{"compound": "rhombohedral CuZnSe2", "space_group": "#160", "system": "(0001) in-plane biaxial strain of +1%", "method": "r2SCAN", "lattice constant a [Å]": 3.954, "lattice constant c [Å]": 19.21, "density [g/cm³]": 5.494, "mean distance to the nearest neighbour [Å]": 2.406, "shortest distance from Cu to its first shell of neighbours [Å]": 2.388, "longest distance from Cu to its first shell of neighbours [Å]": 2.414}
{"compound": "tetragonal Cs2SnPbCl6", "space_group": "#123", "method": "PBEsol", "lattice constant a [Å]": 5.568, "lattice constant c [Å]": 11.13, "density [g/cm³]": 3.872, "mean distance to the nearest neighbour [Å]": 2.996, "shortest distance from Cs to its first shell of neighbours [Å]": 3.905, "longest distance from Cs to its first shell of neighbours [Å]": 3.966}
{"compound": "MgMn7O12", "space_group": "R-3", "method": "PBE+U", "lattice constant a [Å]": 10.59, "lattice constant c [Å]": 6.417}
{"compound": "monoclinic H4CoO2BrCl", "space_group": "#8", "system": "in the ferromagnetic phase", "method": "PBE", "remark": "doubtful", "lattice constant a [Å]": 9.080}
{"compound": "cubic Li6AsO5Cl", "space_group": "#216", "method": "PBEsol", "lattice constant a [Å]": 8.390, "density [g/cm³]": 2.610, "mean distance to the nearest neighbour [Å]": 1.928, "shortest distance from Li to its first shell of neighbours [Å]": 1.933, "longest distance from Li to its first shell of neighbours [Å]": 1.958}
{"compound": "orthorhombic MgZn2O3", "space_group": "#36", "method": "LDA", "lattice constant a [Å]": 9.610, "lattice constant b [Å]": 5.549, "lattice constant c [Å]": 5.130, "density [g/cm³]": 4.930, "mean distance to the nearest neighbour [Å]": 1.946, "shortest distance from O to its first shell of neighbours [Å]": 1.944}
{"compound": "rhombohedral CdPSe3", "space_group": "#148", "system": "(0001) in-plane biaxial strain of -2%", "method": "r2SCAN+D3(BJ)", "lattice constant a [Å]": 6.387, "lattice constant c [Å]": 20.40, "density [g/cm³]": 5.258, "mean distance to the nearest neighbour [Å]": 2.301, "shortest distance from Cd to its first shell of neighbours [Å]": 2.789, "longest distance from Cd to its first shell of neighbours [Å]": 2.830, "experiment": "unstrained CdPSe3 (rhombohedral, R-3): a = 6.49 Å, density 5.2 g/cm³ (calculated from X-ray cell)"}
{"compound": "monoclinic HfZr2TiO8", "space_group": "#8", "system": "12 GPa", "method": "PBE", "lattice constant a [Å]": 10.84, "lattice constant b [Å]": 3.924, "lattice constant c [Å]": 7.827, "density [g/cm³]": 5.745, "mean distance to the nearest neighbour [Å]": 1.983, "shortest distance from Hf to its first shell of neighbours [Å]": 2.005}